With transition-state theory on RPBE with r2SCAN+rVV10's prefactor, we obtain for a single Al adatom at a triangular-microfacet step edge (B step) on the (111) face of Ir (remark: the same calculation in r2SCAN+rVV10 missed its lab check on barriers) a terrace site-to-site jump frequency per path at 25 °C of 3.6e+08 s⁻¹, a terrace site-to-site jump frequency per path at 100 °C of 2.4e+09 s⁻¹, a terrace site-to-site jump frequency per path at 250 °C of 2.1e+10 s⁻¹ and a terrace site-to-site jump frequency per path at 400 °C of 7.1e+10 s⁻¹.